| Crystal | Space group | Case | Method | Remark | Substitution energy [eV] |
|---|---|---|---|---|---|
| orthorhombic Ba2AuZn3 intermetallic | Fmmm | Cd_Au center, 1 out of 4 | PBEsol+D3(BJ) | doubtful: it includes the strain energy of another functional's geometry | 0.9 |
| WAl5 | P6322 | Zn substituting for Al (site 1 of 3), 1 in 40 | PET-OMat-S (machine-learned potential) | - | 0.6 |
| tetragonal barium iridium germanide (BaIrGe3) | I4mm | Pb_Ge center (4-fold site), 1 out of 15 | r2SCAN+rVV10 | - | 0.6 |
| LiNbO3-type ZnGeO3 | - | As_Ge center, 1 out of 8 | AM05 | doubtful: it includes the strain energy of another functional's geometry | 2.5 |
| trigonal Y3Pt2Au3 intermetallic | P31m | Gd_Y center, 1 out of 9 | rMS-RPBEl | doubtful: it includes the strain energy of another functional's geometry | 0.2 |
| orthorhombic calcium copper zinc germanide (Ca2CuZn4Ge3) | C222 | Si_Ge center (4-fold site), 1 out of 9 | PET-OMat-S (machine-learned potential) | - | 0.1 |
| laitakarite (Bi4Se3) | R-3m | Au_Bi center (3-fold site), 1 out of 16 | LDA | doubtful: it includes the strain energy of another functional's geometry | 1.7 |
| tetragonal hafnium titanium chromium nitride (Hf2TiCrN4) | I-4m2 | W_Cr center, 1 out of 4 | HSE06 | doubtful: it includes the strain energy of another functional's geometry | 1.5 |
| Mg6IrBi2 | P31m | Co substituting for Ir, 1 in 6 | r2SCAN | - | 1.7 |
| monoclinic yttrium platinum phosphide (YPt3P) | Pm | S_P center, 1 out of 6 | PET-MAD-S 1.6 (machine-learned potential) | - | 1.2 |
| hexagonal titanium aluminum nitride (Ti2AlN) | P6_3/mmc | Pb_Ti center, 1 out of 16 | PBEsol | - | 5.1 |
| chalcopyrite AgInS2 | - | Rh_Ag center, 1 out of 8 | PET-OMat-S (machine-learned potential) | - | 1.5 |
| Ni3C | R-3c | Br substituting for C, 1 in 8 | N12 | - | 3.7 |
| CrB-type YSi | - | Sn_Si center, 1 out of 16 | r2SCAN | - | 0.5 |
| IrAs3 | Im-3 | Os substituting for Ir, 1 in 8 | PBEsol | - | 1.3 |
| tetragonal PtPd2Ni9 intermetallic | P4/mmm | Ag_Pt center, 1 out of 4 | r2SCAN | - | 1.3 |
| cubic Cr3Ir intermetallic | Pm-3n | Ga_Ir center, 1 out of 8 | r2SCAN-L | - | -0.1 |
| low quartz (SiO2) | - | Sn_Si center, 1 out of 9 | HSE06 | - | 5.0 |
| tetragonal barium copper oxide (Ba2CuO4) | I4/mmm | Ag_Cu center, 1 out of 5 | PBEsol | - | 1.0 |
| orthorhombic ordered Ga0.5Al0.5Sb | C222 | Si_Sb center, 1 out of 16 | r2SCAN | - | 0.6 |
| Mg13Ag2 | P-1 | Cu substituting for Ag, 1 in 6 | OFR2 | doubtful: it includes the strain energy of another functional's geometry | 0.4 |
| D019 Fe3Sn | P63/mmc | Cd substituting for Fe, 1 in 18 | MACE-MPA-0 (machine-learned potential) | - | 0.9 |
| orthorhombic rubidium zinc telluride (Rb2ZnTe2) | Ibam | P_Te center, 1 out of 12 | PBEsol | - | 2.1 |
| Sc3RhGa3Si2 | P31m | La substituting for Sc, 1 in 9 | r2SCAN+D3(BJ)-ATM | - | 1.0 |